First-principles data

[transition-state theory on rev-vdW-DF2//r2SCAN+rVV10] bare W(110) surface, reaction [C3H4F3S]* + Hf(NMe2)4 → NMe2* + [C3H4F3S]Hf(NMe2)3 (Hf(NMe2)4 = tetrakis(dimethylamido)hafnium) at a full inhibitor layer of CF3C2H4SH (bound by CF3C2H4SH → C3H4SF3* + ½ H2; 6.1 per nm²), less one molecule per cell,, 1.48 nm² cell, gas at 10 Pa (remark: not checked against measurements; an inhibitor lifts off the surface, over an unknown barrier; from a constrained structure, not a true saddle; the final products' energy is unknown; the reference layer relaxed to a lower form; with estimated vibrations): log10 of the net rate per site in s⁻¹, ignoring competing reactions (150 °C) = -87.4, log10 of the net rate per site in s⁻¹, ignoring competing reactions (250 °C) = -72.0, log10 of the net rate per site in s⁻¹, ignoring competing reactions (350 °C) = -61.5
[transition-state theory on ωB97M-V//r2SCAN+rVV10] OH-terminated amorphous HfO2 (6.7 OH nm⁻²), reaction [C4H9S]* + HfCp(OMe)3 → OMe* + [C4H9S]Hf(C5H5)(OMe)2 (HfCp(OMe)3 = (cyclopentadienyl)trimethoxohafnium) at a full inhibitor layer of butanethiol (bound by BuSH + OH* → C4H9S* + H2O; 3.3 per nm²), 1.19 nm² cell, gas at 10 Pa (remark: not checked against measurements; from a constrained structure, not a true saddle; in the adsorbed product the ligand only bridges to the surface; one patch of a glass that a learned potential made; with estimated vibrations): log10 of the net rate per site in s⁻¹, ignoring competing reactions (150 °C) = 1.7, log10 of the net rate per site in s⁻¹, ignoring competing reactions (250 °C) = 0.0, log10 of the net rate per site in s⁻¹, ignoring competing reactions (350 °C) = -1.1
[transition-state theory on HSE06-D3(BJ)//r2SCAN+rVV10] amorphous WO3 surface bearing 4.1 OH groups per square nanometer, a model of the native oxide on W metal, reaction O-H* + MoO2Cl2 → O-MoO2Cl* + HCl at a full inhibitor layer of butylphosphonic acid (bound by BuPO3H2 + OH* → PC4H10O3* + H2O; 1.4 per nm²), less one molecule per cell,, 1.46 nm² cell, gas at 10 Pa (remark: not checked against measurements; a lower path may exist; from a constrained structure, not a true saddle; one patch of a glass that a learned potential made; the constraint may raise the top; with estimated vibrations): log10 of the net rate per site in s⁻¹, ignoring competing reactions (250 °C) = 0.0, log10 of the net rate per site in s⁻¹, ignoring competing reactions (400 °C) = -0.1, log10 of the net rate per site in s⁻¹, ignoring competing reactions (550 °C) = -0.2
[transition-state theory on optB88-vdW//r2SCAN+rVV10] bare Mo(110) surface, reaction MoCl5 → MoCl4* + Cl* at a full inhibitor layer of butyltrihydroxysilane (bound by Si(nBu)(OH)3 → SiC4H11O3* + ½ H2; 5.2 per nm²), 1.54 nm² cell, gas at 10 Pa (remark: not checked against measurements; each molecule is taken to wait as the bound ion; from a constrained structure, not a true saddle; includes a rearrangement of the surface; other bonds change too; the adsorbed precursor is ionized, so this holds only at about one per cell; the inhibitors move aside, over an unknown barrier; the product can fall back, so it assumes a further step that takes 1 s; the reference layer relaxed to a lower form; the top may be a constrained point on the way into the layer; with estimated vibrations): log10 of the net rate per site in s⁻¹, ignoring competing reactions (250 °C) = -23.0, log10 of the net rate per site in s⁻¹, ignoring competing reactions (400 °C) = -19.7, log10 of the net rate per site in s⁻¹, ignoring competing reactions (550 °C) = -18.7